Calculated properties

fluorite-type SnO2 [Fm-3m] by r2SCAN+D3(BJ) → formation energy -1.69 eV per atom; vs lab value: SnO2 (P42/mnm): formation enthalpy -138.1 kcal/mol, or -1.996 eV/atom (291 K)
Zn₂RuZr₃ [#139], I4/mmm ordered phase, 67% dissimilar pairs by hybrid DFT (HSE06) → density of states within about 0.4 eV of the Fermi level 0.387 states/eV per atom
Pb₂Co₂Ca [#139] by DFT (r2SCAN) → elastic constant C33 115.1 GPa, elastic constant C44 24.27 GPa, Poisson's ratio (Hill average) 0.335, longitudinal speed of sound in a polycrystal 3.507 km/s, transverse speed of sound in a polycrystal 1.748 km/s, elastic Debye temperature 211.1 K
Au₃Mo₄O₁₂ [#204], in the unit cell of Mo₄Cu₃O₁₂ by DFT (r2SCAN) → mean distance to the nearest neighbour 1.958 Å, mean distance from the Au site to its 4 nearest neighbours 2.155 Å